Simulation summary

| Compound | Symmetry | Functional | DOS within ~0.4 eV of EF [states/eV per atom] |
|---|---|---|---|
| yttrium ruthenium phosphide YRu₄P₂ | P4₂/mnm, no. 136 | DFT (LDA) | 0.769 |